Calculated properties

Calculations on K3Cu(CN)4 (R3c) with r2SCAN yield a quadrupole coupling size (Cu) of 2.55 MHz and a highest NQR line (Cu) of 1.28 MHz. With r2SCAN, we obtain for CaY2Mg6 (P6/mmm) a field gradient Vzz (Ca) of -0.35 ×10²¹ V/m², a field gradient's asymmetry (Ca) of 0.00, a quadrupole coupling size (Ca) of 0.346 MHz, a highest NQR line (Ca) of 0.074 MHz, a field gradient Vzz (Y) of -1.59 ×10²¹ V/m² and a field gradient's asymmetry (Y) of 0.00. Calculations on LaPd4CuSn2 (R-3m) with r2SCAN yield an electrons per atom (filled shells, La 5d) of 2.0, a band centre from the Fermi level (filled shells, La 5d) of -2.07 eV, an electrons per atom (filled shells, La 4f) of 0.2, a band centre from the Fermi level (filled shells, La 4f) of -1.85 eV, an electrons per atom (filled shells, Pd 4d) of 9.4 and a band centre from the Fermi level (filled shells, Pd 4d) of -3.31 eV. With HSE06, we obtain for Cs5Au4I (P4/mmm) a calculated least direct gap of 2.19 eV, a calculated band gap with spin-orbit coupling of 1.52 eV and a calculated least direct gap with spin-orbit coupling of 1.89 eV.